First-principles data

| Crystal | Space group | System | Method | Remark | Result |
|---|---|---|---|---|---|
| orthorhombic MgNb₂O₆ (magnesium niobate) | Amm2 | - | vdW-DF3-opt2 | doubtful | orientationally averaged effective hole mass (harmonic average) 2.651 m_e |
| ScCuCoGa | F-43m | - | WC | - | atomic volume 13.6 Å³ per atom |
| Ir3PtSn8 | Pm-3m | - | HSE06 | - | minimum optical phonon frequency ω_min at the Γ point (imaginary modes negative) 83.99 1/cm |
| tetragonal Ni₂ScSi₂ | I4/mmm | - | HISS | without LO-TO splitting | maximum zone-center phonon frequency (no LO-TO splitting) 461 1/cm |
| tetragonal AlNi₄Pt₂Ge₅ | I4/mmm | - | PET-OMat-S (machine-learned potential) | - | atomic volume 14.0 Å³ per atom |
| orthorhombic ordered Sn₀.₂₅Si₀.₂₅Ge₀.₅ | Pmm2 | -2.4% uniaxial deformation along [100] | r2SCAN | - | atomic volume 24.6 Å³ per atom |
| cubic InCuMg | F4̄3m | - | r2SCAN | - | calculated Eg 0.00 eV |
| Pb4GeTe5 | I4/mmm | on the lattice of Pb4SnTe5 | HSE06 | - | average nearest-neighbor distance ⟨dNN⟩ 3.158 Å; average nearest-neighbor distance at the 6-coordinate Ge site 3.177 Å |